DFT results

Na3As-type sodium antimonide by r²SCAN+rVV10 => ρ_calc 2.75 g/cm³, E_coh per atom 2.11 eV atom⁻¹ [expt.: density 2.67 g/cm³ (hexagonal, calculated from crystal structure)]
B20 rhodium germanide (201) surface in P213 by r²SCAN => workfunction 4.76 eV